SiCl4 adsorbed on bare 4H-SiC(11-20), coverage 0.93 per nm², intact by ωB97M-V//r²SCAN+rVV10 (remark: the same calculation in r2SCAN+rVV10 missed its lab check; at best metastable, as a reacted form is lower in r2SCAN+rVV10) => adsorption energy (negative if bound) -0.79 eV
reaction cyclo[CCCHCHCH]* → CCHCHCHC* on Al-terminated γ-TiAl(110) by harmonic transition-state theory on rev-vdW-DF2 (remark: this method missed its lab check on barriers) => log10 of the forward rate constant in s⁻¹ (200 °C) 10.8, log10 of the forward rate constant in s⁻¹ (300 °C) 11.2, log10 of the forward rate constant in s⁻¹ (400 °C) 11.5, log10 of the backward rate constant in s⁻¹ (300 °C) 6.5
gaseous ZrF by r²SCAN-D4//PBE0-D3(BJ) (remark: a ground state's spin is unsure) => energy of the quartet relative to the doublet -9.5 kJ/mol
amorphous InGaZnO4, O atom (bonded to 2 In, 1 Ga and 1 Zn; 3.69 Å from the defect) at an O vacancy holding one H (charge -1; as H on metal; the missing O was bonded to 1 In, 1 Ga and 1 Zn; nearest metals Ga at 1.4 Å, In at 1.7 Å, Zn at 2.2 Å, Zn at 3.3 Å and In at 3.5 Å) by LAK on r²SCAN geometries (remark: such values missed their lab check; a learned potential made the glass; metals trap two of the electrons, and in HSE06 such forms are almost never as stable as charge +1) => quadrupole coupling C_Q of ¹⁷O -2.37 MHz